Computed values

At the transition-state theory on optB88-vdW//r2SCAN+rVV10 level, the reaction [CH3O3S]* + Ru(EtCp)2 → EtCp* + [CH3O3S]Ru(EtCp) (Ru(EtCp)2 = bis(ethylcyclopentadienyl)ruthenium) at a full inhibitor layer of methanesulfonic acid (bound by MeSO3H + NH2* → CH3SO3* + NH3; 3.4 per nm²), less one molecule per cell, on amorphous Si3N4 with 4.3 NH2 and 4.3 NH per nm² (1.16 nm² cell, gas at 10 Pa) (remark: not checked against measurements; from a constrained structure, not a true saddle; its edge-sharing tetrahedra may be unusually reactive; one patch of a glass that a learned potential made; the slab has a lower form; with estimated vibrations) shows a log10 of the rate constant of the reaction from the adsorbed state in s⁻¹ (250 °C) of -36.8.

At the transition-state theory on rev-vdW-DF2//r2SCAN+rVV10 level, the reaction MoF6 → MoF5* + F* at a full inhibitor layer of ethanol (bound by EtOH + OH* → C2H5O* + H2O; 5.4 per nm²) on amorphous Al2O3 with 7.2 OH per 100 Å² of surface (1.11 nm² cell, gas at 10 Pa) (remark: not checked against measurements; one patch of a glass that a learned potential made; the slab has a lower form; with estimated vibrations) shows a log10 of the rate constant of the reaction from the adsorbed state in s⁻¹ (400 °C) of 6.0.

According to transition-state theory on rev-vdW-DF2//r2SCAN+rVV10, the reaction Hf(MeCp)2Me2 → Hf(MeCp)2Me* + Me* (Hf(MeCp)2Me2 = dimethylbis(methylcyclopentadienyl)hafnium) on hydroxylated monoclinic ZrO2(-111), with 4.5 bridging OH per nm² (1.33 nm² cell, gas at 10 Pa) (remark: this method missed its lab check on sticking probabilities; with estimated vibrations) has a log10 of the rate constant of the reaction from the adsorbed state in s⁻¹ (250 °C) of 5.6.

According to transition-state theory on HSE06-D3(BJ)//r2SCAN+rVV10, the reaction O-H* + Ru(EtCp)(dmpd) → O-Ru(dmpd)* + EtCpH (Ru(EtCp)(dmpd) = (2,4-dimethylpentadienyl)(ethylcyclopentadienyl)ruthenium) on methylated amorphous SiO2 with 2.8 Si-CH3/nm² and 1.4 OH/nm² (model of SiOCH) (1.45 nm² cell, gas at 10 Pa) (remark: r2SCAN+rVV10 missed its lab check on sticking probabilities; one patch of a glass that a learned potential made; the slab may have a lower form; with estimated vibrations) has a log10 of the rate constant of the reaction from the adsorbed state in s⁻¹ (250 °C) of -5.9.

At the transition-state theory on rev-vdW-DF2//r2SCAN+rVV10 level, the reaction CoCp(CO)2 → C7H4CoO2* + H* (by C-H scission; CoCp(CO)2 = dicarbonyl(cyclopentadienyl)cobalt) at a full inhibitor layer of bis(dimethylamino)dimethylsilane (bound by SiMe2(NMe2)2 → SiC6H17N2* + ½ H2; 1.9 per nm²) on clean Ru(0001) (1.57 nm² cell, gas at 10 Pa) (remark: not checked against measurements; an unconfirmed saddle; the inhibitors move aside, over an unknown barrier; with estimated vibrations) shows a log10 of the rate constant of the reaction from the adsorbed state in s⁻¹ (250 °C) of -0.2.

At the transition-state theory on optB88-vdW//r2SCAN+rVV10 level, the reaction SiMe3Cl → C3H8ClSi* + H* (by C-H scission; SiMe3Cl = chlorotrimethylsilane) on clean Mo(110) (1.12 nm² cell, gas at 10 Pa) (remark: r2SCAN+rVV10 missed its lab check on sticking probabilities; with estimated vibrations) shows a log10 of the rate constant of the reaction from the adsorbed state in s⁻¹ (250 °C) of 7.0.

According to transition-state theory on optB88-vdW//r2SCAN+rVV10, the reaction [C5H7O2]* + Mo(MeCp)(CO)2(NO) → [C5H7O2]Mo(MeCp)(CO)(NO)* + CO (Mo(MeCp)(CO)2(NO) = dicarbonyl(methylcyclopentadienyl)(nitrosyl)molybdenum) at a full inhibitor layer of acetylacetone (enol) (bound by Hacac → C5H7O2* + ½ H2; 3.4 per nm²), less one molecule per cell, on bare TiN(100) (1.78 nm² cell, gas at 10 Pa) (remark: not checked against measurements; an unconfirmed saddle; with estimated vibrations) has a log10 of the rate constant of the reaction from the adsorbed state in s⁻¹ (250 °C) of -8.3.

At the transition-state theory on optB88-vdW//r2SCAN+rVV10 level, the reaction [C2H3O2]* + Hf(MeCp)2Me(OMe) → Me* + [C2H3O2]Hf(MeCp)2(OMe)* (Hf(MeCp)2Me(OMe) = methoxo(methyl)bis(methylcyclopentadienyl)hafnium) at a full inhibitor layer of acetic acid (bound by AcOH → C2H3O2* + ½ H2; 7.4 per nm²) on clean W(110) (1.48 nm² cell, gas at 10 Pa) (remark: not checked against measurements; from a constrained structure, not a true saddle; its electronic state is in doubt; with estimated vibrations) shows a log10 of the rate constant of the reaction from the adsorbed state in s⁻¹ (250 °C) of -54.9.

According to transition-state theory on rev-vdW-DF2//r2SCAN+rVV10, the reaction [C4H12NSi]* + Ru(tmm)(CO)3 → [C4H12NSi]Ru(tmm)(CO)2* + CO (Ru(tmm)(CO)3 = tricarbonyl(trimethylenemethane)ruthenium) at a full inhibitor layer of bis(dimethylamino)dimethylsilane (bound by SiMe2(NMe2)2 + H* → SiC4H12N* + C2H7N; 1.7 per nm²), less one molecule per cell, on amorphous HfO2 with 6.7 OH per 100 Å² of surface (1.19 nm² cell, gas at 10 Pa) (remark: not checked against measurements; an unconfirmed saddle; one patch of a glass that a learned potential made; with estimated vibrations) has a log10 of the rate constant of the reaction from the adsorbed state in s⁻¹ (250 °C) of -10.9.

At the transition-state theory on rev-vdW-DF2//r2SCAN+rVV10 level, the reaction Ru(C6H6)(chd) → Ru(C6H6)* + chd (Ru(C6H6)(chd) = (benzene)(1,3-cyclohexadiene)ruthenium) on Cu2O(100) surface bearing 5.6 bridging OH groups per nm², representing the native oxide of copper (1.43 nm² cell, gas at 10 Pa) (remark: this method missed its lab check on sticking probabilities; a lower path may exist; from a constrained structure, not a true saddle; with estimated vibrations) shows a log10 of the rate constant of the reaction from the adsorbed state in s⁻¹ (250 °C) of -14.7.